Computed values

Calculations on an In atom (bonded to 4 O; 3.70 Å from the defect) at an O vacancy (charge +2; the missing O was bonded to 2 In and 2 Zn; nearest metals Zn at 2.2 Å, In at 2.5 Å, Zn at 2.6 Å, In at 2.7 Å and Zn at 3.6 Å) in amorphous In-Ga-Zn oxide (In:Ga:Zn = 3:1:1) with HSE06 on r2SCAN geometries (remark: such values missed their lab check, which had only other elements; a learned potential made the glass) yield a nuclear quadrupole interaction constant C_Q(¹¹⁵In) of -152 MHz.
Calculations on an In atom (bonded to 5 O; 3.12 Å from the defect) at interstitial H (charge +1; as a hydroxyl; nearest metals Zn at 2.4 Å, Ga at 2.5 Å, In at 2.6 Å, In at 2.8 Å and In at 2.9 Å) in amorphous phase of In-Ga-Zn-O with 4:1:1 cation stoichiometry with r2SCAN (remark: such values missed their lab check, which had only other elements; a learned potential made the glass) yield a nuclear quadrupole interaction constant C_Q(¹¹⁵In) of 105 MHz and a ηQ of 0.71.
Calculations on an In atom (bonded to 5 O; 3.83 Å from the defect) at an O vacancy holding one H (charge -1; as H on metal; the missing O was bonded to 1 In, 1 Ga and 2 Zn; nearest metals Ga at 1.8 Å, Zn at 2.1 Å, In at 2.4 Å, Zn at 2.7 Å and Ga at 3.2 Å) in amorphous phase of In-Ga-Zn-O with 3:2:1 cation stoichiometry with r2SCAN (remark: such values missed their lab check, which had only other elements; a learned potential made the glass; it may ionize in a larger cell; metals trap two of the electrons, and in HSE06 such forms are almost never as stable as charge +1; the sign means little, as η is near 1) yield a nuclear quadrupole interaction constant C_Q(¹¹⁵In) of 269 MHz and a ηQ of 0.92.
With LAK on r2SCAN geometries, we obtain for an In atom (bonded to 5 O; to 6 O without the defect; 3.40 Å from the defect) at an O vacancy with one H 2.6 Å away (charge -1; as H on metal; the missing O was bonded to 2 In and 1 Ga; the metals nearest to the vacant site are In at 1.4 Å, In at 1.9 Å, Ga at 2.2 Å, In at 3.4 Å and In at 3.4 Å) in amorphous oxide of In and Ga in the atomic ratio 2:1 (remark: such values missed their lab check, which had only other elements; a learned potential made the glass; metals trap two of the electrons, and in HSE06 such forms are almost never as stable as charge +1) a nuclear quadrupole interaction constant C_Q(¹¹⁵In) of -259 MHz.